DFT results

* BiSbS3 in Cm: PBE+D3(BJ) average distance from the S site to the atoms in its nearest-neighbour shell 2.822 angstrom